First-principles data

An O atom (bonded to 3 Ga; 3.85 Å from the defect) at interstitial H (charge +1; as a hydroxyl; nearest metals Ga at 2.3 Å, Ga at 2.5 Å, Ga at 2.5 Å, Ga at 2.7 Å and Zn at 2.8 Å) in a-Ga-Zn-O (cation ratio Ga:Zn = 2:1) was studied in LAK on r2SCAN geometries (remark: such values missed their lab check; a learned potential made the glass; includes a lasting rearrangement of the glass), where its ¹⁷O quadrupole coupling constant (C_Q) equals 5.34 MHz.

An O atom (bonded to 3 Ga; 2.87 Å from the defect) at an O vacancy (charge +2; the missing O was bonded to 2 Ga and 1 Zn; nearest metals Zn at 2.1 Å, Ga at 2.4 Å, Ga at 2.6 Å, Ga at 2.9 Å and Ga at 3.2 Å) in a-Ga-Zn-O (cation ratio Ga:Zn = 5:1) was studied in LAK on r2SCAN geometries (remark: such values missed their lab check; a learned potential made the glass), where its ¹⁷O quadrupole coupling constant (C_Q) equals 6.04 MHz.

Within LAK on r2SCAN geometries, an O atom (bonded to 2 In and 1 Ga at 1.86 to 2.18 Å) in a-InGaZnO (In:Ga:Zn = 2:3:1) (defect-free, quenched sample 7) (remark: such values missed their lab check; a learned potential made the glass) is found to have a ¹⁷O quadrupole coupling constant (C_Q) of 4.71 MHz.

Within HSE06 on r2SCAN geometries, an O atom (bonded to 1 In and 2 Ga; 3.30 Å from the defect) at an O vacancy with one H 2.6 Å away (charge -1; as H on metal; the missing O was bonded to 2 In and 1 Ga; the metals nearest to the vacant site are In at 1.4 Å, In at 1.9 Å, Ga at 2.2 Å, In at 3.4 Å and In at 3.4 Å) in a-In-Ga-O (cation ratio In:Ga = 2:1) (remark: such values missed their lab check; a learned potential made the glass; metals trap two of the electrons, and in HSE06 such forms are almost never as stable as charge +1) is found to have a ¹⁷O quadrupole coupling constant (C_Q) of 5.28 MHz.